DFT results

trigonal Nb2W2TiC5 (P3m1) by PET-OMat-S (machine-learned potential) → lowest optical-branch frequency at the BZ center (negative for an imaginary mode) 64.66 cm^-1